monoclinic Ba3Sr3TiO8 in C2/m
functional: SevenNet-l3i5+D3(BJ) (machine-learned potential)
incompressibility: 82 GPa

orthorhombic Cs2AgCl in Cmcm
functional: PBEsol
incompressibility: 10 GPa